DFT results

Formula  Symmetry  System  Theory  Remark  net spin moment [μB per atom]  measured
nickel orthotitanate  Fd-3m  -  WC  -  0.57  -
Co5Ni  P2/m  +1.5% biaxial strain in the (001) plane  r2SCAN+rVV10  -  1.63  -
VWS4  P-3m1  -  r2SCAN  -  0.16  -
lithium manganese(III) oxide  Fddd  -1.5% biaxial strain in the (001) plane  RPBE  -  0.00  -
cobalt diselenide  Pa-3  on the lattice of CoTe2  PBE  -  0.33  -
Fe3PtNi2  C2/m  +1% biaxial strain in the (001) plane  revPBE  -  1.66  -
gadolinium aluminate  R-3c  +3% uniaxial strain along [1-100]  HSE06  -  1.40  -
Ti4Cu5Ni  P4/mmm  -  PBEsol  -  0.26  -
Mn2PCl  R-3m  at 6 GPa  PBE  -  0.00  -
Bi2TiFeO6  Amm2  -  HSE06  -  0.40  -
YCrO3  Pnma  spins ferromagnetic  LAK  -  0.60  -
TiVO4  Pmc2_1  -  optB86b-vdW  -  0.16  -
Sr2MnFeO6  P4/mmm  +1.5% shear strain between [110] and [001]  PBEsol  -  0.66  -
MgTiCl3  Cmcm  on the lattice of MgZrCl3  PBEsol  -  0.49  -
D03 Fe3Ga  -  -  PBEsol  -  1.47  -
InFePBr  P4mm  on the lattice of InScPBr  rev-vdW-DF2  -  0.83  -
AuVC2O6  R-3  -  LDA  doubtful  0.20  -
AgMnF4  P-43m  -  revPBE  -  0.00  -
V2Fe2Al2O9  P2  -  r2SCAN  -  0.00  -
Hf2MoNbO8  Amm2  -  PBE  doubtful: the run may have ended in a false, metastable or unconverged electronic or spin state  0.00  -
VWO5  Pmn2_1  -2.4% biaxial strain in the (001) plane  r2SCAN  -  0.13  -
Co2AgCu  P-6m2  -  PBE  doubtful  0.85  -
RuCoAl  I4mm  -  PBE  -  0.71  -
PbV2O4  Cmmm  -  PBE+U  -  0.57  -
CuCo7  P4/mmm  -  LDA  -  1.39  -
Mn2SnS4  Cmmm  -2.4% biaxial strain in the (001) plane  r2SCAN  -  0.00  -
ScMnGe2O7  Cmme  -  r2SCAN  -  0.00  -
FeMoPPb  Pm  -  vdW-DF-C09  -  0.23  -
ilmenite TiFeO3  -  +2% uniaxial strain along [0001]  PBEsol  -  0.80  -
RbCoNiF6  Imma  -  PBE+U  -  0.22  -
BiMnO3  P4mm  -  rev-vdW-DF2  -  0.77  BiMnO3 (monoclinic perovskite, C2/c): saturation moment per atom = 0.72 μB
chromium tantalate  Pmn2_1  spins alternating (001) planes  PBE+U  -  0.00  -